We ran PBEsol ΔSCF on r2SCAN+rVV10 geometries on a Cl atom (in Cl5Si2; bonded to Si; one of 5 alike) of reacted Si2Cl6 (split into Cl5Si2 (on P) and Cl (on In)) on clean (110) surface of InP (coverage 0.68 × 10¹⁴ cm⁻²) (remark: not checked against measurements; other products may be lower) and found that its Cl 2p3/2 BE shift (reference: Cl attached to Si in Si2Cl6 vapor) is -1.61 eV.